Computed values

monoclinic CaInO2Cl [C2/m, monoclinic] by r²SCAN+D3(BJ)-ATM -> average volume per atom 18 Å³ per atom
tetragonal W5Cr [P4/mmm, tetragonal] by hybrid DFT (HSE06) -> average volume per atom 15 Å³ per atom